Simulation summary

Compound, Case, Theory, Remark, Result
4-layer WSe2 with AbA BcB CaC AbA stacking, "stacking listed bottom to top, anions in uppercase, under an out-of-plane electric field D/ε0, positive pointing up, fixed atomic positions", r2SCAN+rVV10, not checked against measurements, perpendicular electronic 2D polarizability α_2D/ε_0 (slope of potential step vs. external field) 22.26 Å
free-standing (111) slab of polar orthorhombic (Pca21) ZrO2 with 5 cation layers, "c as polar axis, positive polar surface decorated with F⁻ and negative one with H⁺, areal density 1 per 46 Å² each", r2SCAN+rVV10, not checked against measurements, average bond length of 2-fold coordinated O at the negative polar surface 2.01 Å; mean atoms-in-molecules (AIM) charge per O atom bonded to 2 cations at the negative (P−) polar face -1.28 e; average bond length of 3-fold coordinated O at the negative polar surface 2.16 Å; mean atoms-in-molecules (AIM) charge per O atom bonded to 3 cations at the negative (P−) polar face -1.34 e; average bond length of 4-fold coordinated O at the negative polar surface 2.19 Å; mean atoms-in-molecules (AIM) charge per O atom bonded to 4 cations at the negative (P−) polar face -1.34 e
the gas-phase reaction [GeH2]2 → 2 GeH2, -, r2SCAN-D4//PBE0-D3(BJ), not checked against measurements, ΔH_diss at 298 K 214.1 kJ/mol
gaseous WO2(NH2)⁻, "singlet, anion of: amidodioxotungsten", ωB97X-D3(BJ), -, ZPVE 0.826 eV; lowest normal-mode frequency (harmonic) 118 1/cm; highest harmonic frequency ω_max 3693 1/cm
amorphous Ga-Zn oxide (Ga:Zn = 2:1), "Ga atom (bonded to 5 O; 3.87 Å from the defect) at an O vacancy holding one H (charge -1; as H on metal; the missing O was bonded to 2 Ga and 2 Zn; nearest metals Ga at 1.1 Å, Ga at 1.7 Å, Zn at 2.5 Å, Ga at 3.2 Å and Zn at 3.4 Å)", LAK on r2SCAN geometries, "such values missed their lab check; a learned potential made the glass; metals trap two of the electrons, and in HSE06 such forms are almost never as stable as charge +1; includes a lasting rearrangement of the glass; the sign means little, as η is near 1", ⁷¹Ga quadrupolar coupling constant C_Q 4.7 MHz
"a-InGaZnO4 (low density, 4.75 g/cc)", "O atom (bonded to 1 In and 2 Ga; 2.78 Å from the defect) at an O vacancy holding one H (charge +1; as H on metal; the missing O was bonded to 1 Ga and 3 Zn; nearest metals Ga at 1.7 Å, Zn at 2.0 Å, Zn at 2.3 Å, Zn at 2.6 Å and Ga at 3.8 Å)", HSE06 on r2SCAN geometries, such values missed their lab check; a learned potential made the glass, ¹⁷O quadrupole coupling constant (C_Q) 4.49 MHz
"Ir(111), with a quarter layer of O in fcc hollows (2×2)", "Ta atom (in Cl4Ta; bonded to 4 Cl, and to O and 2 Ir of the surface) of reacted TaCl5 (split into Cl4Ta (on Ir and O) and Cl (on Ir)), coverage 0.98 per nm²", PBEsol ΔSCF on r2SCAN+rVV10 geometries, "its lab check passed, but had no case like this; its calibration, in a metal, may not carry over; other products may be lower; less sure for a transition metal in a compound", "Ta 4f7/2 binding energy (referenced to the Fermi level, calibrated to one measured line) 24.05 eV"
m-HfO2, "Zr_Hf, charge -1, spin 1/2, about C1 symmetry, nucleus: Zr with 7 O at 2.11 to 2.30 Å, part of the defect and with the most spin", DD-PBE0 on HSE06 geometries, "hardly checked against measurements for such a metal; the orbital term is left out, and may be large; the isotropic part lacks core polarization", axial hyperfine parameter b of ⁹¹Zr (defined by A∥ = a + 2b) -13.3 MHz
second transition state in the aqueous cleavage of the Si-Si bond of SiF3-Si(SiH3)3 (a cluster model of silicon) by OH⁻, "3 further explicit waters, etchant at 1 mol/L, associative path; at this point: Si-Si breaks", B3LYP-D4/C-PCM, -, Si-Si bond distance (bond to the leaving group) 3.135 Å; abs(ν_imag) 77 1/cm
Mg at the Σ3 (112)[1-10] symmetric tilt grain boundary in fcc Cu, "substituting for Cu, 3.19 solute atoms per nm²", LAK + Landauer transport, the same calculation in r2SCAN missed its lab check on pure metals' clean boundaries; may not be converged, "solute-induced increase in specific grain boundary resistance 0.046 fΩ m²; resistance-area product 0.155 fΩ m²; average probability of electron reflection 14.9 %; area-normalised Landauer conductance, G/A 0.9580 ×10¹⁵ S/m²"
"Si-substituted InAs (F-43m, 3.12% Si occupancy on the As site, 5.6×10²⁰ cm⁻³)", "neutral dopants in a periodic supercell, lattice constants fixed at the undoped r2SCAN+rVV10 values, without SOC", LAK on r2SCAN geometries, the same calculation in HSE06 missed its lab check, energy upshift ΔE of the fundamental absorption edge 0.341 eV; optical m* for p-type carriers 0.489 m₀; ω_p (unscreened) 1.25 eV
the gas-phase reaction Ta(NEt)(OiPr)3 → Ta(NEt)(OiPr)2 + OiPr, -, a collision-limit estimate on ωB97M-V//PBE0-D3(BJ), not checked against measurements, log₁₀ of the upper-bound high-pressure-limit rate coefficient in s⁻¹ at 200 °C -32.0; log₁₀ of the upper-bound high-pressure-limit rate coefficient in s⁻¹ at 300 °C -22.7; log₁₀ of the upper-bound high-pressure-limit rate coefficient in s⁻¹ at 400 °C -16.2